Simulation summary

- VTaC (P3m1): r²SCAN formation energy from the elements -0.58 eV per atom
- Y₄Ge₂N (I4/mmm): r²SCAN formation energy from the elements -1.15 eV per atom